Calculated properties

With DFT-r2SCAN, we obtain for ScCd3InO6 (R3m, no. 160) a unit cell dimension a of 3.497 Å and a unit-cell parameter c of 45.58 Å. With DFT-r2SCAN, we obtain for substitutional B on the Al site (B_{Al}) in ordered Ga1.5Al0.5NP (Amm2, no. 38) (1 out of 4) a substitution energy of 2.46 eV. With SevenNet-0 (machine-learned potential), we obtain for Cd2TaNbO7 (Cm) a volume per atom of 16.3 A^3/atom. With DFT-PBEsol, we obtain for substitutional Al on the In site (Al_{In}) in Ba2InSbSe5 (P2_1, no. 4) (25% Al-doped) a unit cell dimension a of 4.255 Å, a cell length b of 12.98 Å, a unit-cell parameter c of 9.675 Å, an average nearest-neighbor distance at the 4-coordinate dopant site of 2.435 Å and a relative variation of the volume per atom of -0.627 %. Calculations on AgHg2AlTe4 (I-42m, no. 121) with MS2 (remark: doubtful: it includes the strain energy of another functional's geometry) yield an E_form of -0.27 eV per atom. Calculations on PbCdSn2Te4 (Imma, no. 74) with DFT (LDA) (remark: doubtful) yield an electronic density of states near the Fermi level (within about 0.4 eV) of 0.190 states/eV per atom. Calculations on neutral interstitial Au (Au_{i}) in Ti3AuC (Pm-3m, no. 221) (40 atoms per supercell, pure elements as reference) with DFT (LDA) (remark: doubtful: it includes the strain energy of another functional's geometry) yield a formation enthalpy of 2.24 eV. Calculations on substitutional Pt on the Fe site (Pt_{Fe}) (site 3 of 3) in Fe3Co2Pd (P4/mmm, no. 123) (8.33% Pt-doped) with DFT-PBEsol yield a unit cell dimension a of 2.703 Å, a unit-cell parameter c of 19.53 Å, an average nearest-neighbor distance at the 14-coordinate dopant site of 2.683 Å and a relative variation of the volume per atom of 1.421 %. Calculations on OsRuAl4 (Pmc21) with HISS yield an electronic density of states near the Fermi level (within about 0.4 eV) of 0.275 states/eV per atom. With DFT-PBEsol, we obtain for the (11-20) NaHgF3 surface (R3c, no. 161) (d_slab = 5.9 Å) an E_vac − E_CBM of 4.76 eV. With DFT-r2SCAN, we obtain for P substituting for N in Ti2AlN (P63/mmc) (1 in 8) a substitution energy of 3.57 eV. Calculations on the (110) ordered Ga0.5Al0.5Sb surface (I-42d, no. 122) (d_slab = 4.3 Å) with HISS+SOC yield a calculated minimum direct band gap of 2.176 eV. Calculations on a neutral In vacancy (V_{In}) (site 1 of 6) in In6P4AsSb (P3m1, no. 156) (calculated in a cell of 36 atoms) with HSE12 (remark: doubtful: the moment doesn't fit the electron count, so bands are partly filled on this k-mesh) yield a calculated occupied-unoccupied gap of 0.000 eV, a net spin magnetization integrated over the cell of 2 μ_B and a highest spin moment of any atom of 0.436 μ_B. Calculations on a two-dimensional structure of CdSn2O2Br2 (C2/m, no. 12) (2 monolayers) with DFT (LDA) yield a cleaving energy of 0.21 J m⁻². With DFT-HSE06, we obtain for the (010) surface of TaNi4Ga (C2/m) (11.7 Å film) (remark: doubtful: it includes the strain energy of another functional's geometry) a surface formation energy of 2.35 J m⁻². Calculations on the (010) surface of Ni3AgSn2Bi (Cm) (8.3 Å film) with HISS (remark: doubtful: it includes the strain energy of another functional's geometry) yield a surface formation energy of 0.97 J m⁻². With DFT-PBEsol, we obtain for the (001) La5Pt2 surface (C2/c, no. 15) (d_slab = 10.8 Å) a work function Φ of 3.08 eV. With DFT-PBEsol, we obtain for a neutral Al-on-In antisite defect (Al_{In}) in ordered In0.4Ga0.2Al0.4N (I-4m2, no. 119) (50 atoms per supercell, pure elements as reference) a formation enthalpy of -2.99 eV. With DFT-PBEsol, we obtain for the (001) CoCr2Se4 surface (C2/m, no. 12) (d_slab = 16.3 Å) an electronic density of states near the Fermi level (within about 0.2 eV) of 0.666 states/eV per atom, a spin polarisation in the vicinity of the Fermi level of 33.86 % and a highest spin moment of any atom of 2.835 μ_B. With DFT-PBEsol, we obtain for a Rb dopant on a K site (next to 4 K, 3 Mg and 4 Sn) in Cd1 K4 Mg1 Sn2 (P-6m2, no. 187) (1 in 16) a substitution energy of 0.10 eV. With GAM, we obtain for the (110) BaSrAgBi surface (F-43m, no. 216) (d_slab = 11.5 Å) (remark: doubtful) a work function Φ of 2.97 eV. Calculations on MgCu2In (Fm-3m) with PET-OMat-S (machine-learned potential) yield a lowest optical phonon frequency at Γ (imaginary shown as negative) of 99.73 cm-1. With PBEsol+DMFT, we obtain for MnAuO3 (P2_1/m, no. 11) (remark: not the ground state) a maximum dynamically screened moment of a d shell in the paramagnetic state of 3.865 μ_B and a largest instantaneous d-shell magnetic moment of 3.950 μ_B. With GAM, we obtain for the (001) FePd3Cu surface (Cmcm, no. 63) (d_slab = 5.8 Å) a net spin moment of 0.86 Bohr magnetons per atom. With PBEsol+DMFT, we obtain for the (010) surface of MnFe3Co2 (Cmmm) (17.9 Å film) a calculated Eg of 0.00 eV. Calculations on substitutional Sn on the Ga site (Sn_{Ga}) (site 1 of 2) in Ga4Al3P7 (Imm2, no. 44) (1 out of 8) with DFT (LDA) (remark: doubtful: it includes the strain energy of another functional's geometry) yield a substitution energy of 1.73 eV. With r²SCAN+D3(BJ)-ATM, we obtain for the (101) Rh2PdSi2 surface (P4/mbm, no. 127) (d_slab = 10.3 Å) a work function Φ of 4.73 eV. With DFT (LDA), we obtain for the (100) surface of LaHf2Ir2 (I4/mmm) (4.5 Å film) a work function Φ of 3.75 eV. Calculations on a neutral Si vacancy (V_{Si}) (site 5 of 5) in SnSi11 (P31m, no. 157) (36-atom cell, Si-rich growth conditions) with DFT-HSE06 (remark: doubtful: it includes the strain energy of another functional's geometry) yield a formation enthalpy of 4.19 eV. With HSE06+D3, we obtain for a two-dimensional structure of ordered HfSe1.5Te0.5 (Pm, no. 6) (1L) a nearest-neighbor distance averaged over all atoms of 2.694 Å, a thickness excluding van der Waals radii of 3.368 Å, a unit cell dimension a of 3.800 Å and a cell length b of 6.568 Å. Calculations on a two-dimensional structure of VPt4S3Se7 (Cm, no. 8) (2 monolayers) with rVV10 yield a highest spin moment of any atom of 1.192 μ_B. Calculations on neutral interstitial Se (Se_{i}) in ordered Sn0.8Ge0.2S0.2Se1.8 (P1, no. 1) (30 atoms per supercell, pure elements as reference) with r²SCAN+D3(BJ) (remark: doubtful: it includes the strain energy of another functional's geometry) yield a formation enthalpy of 1.39 eV.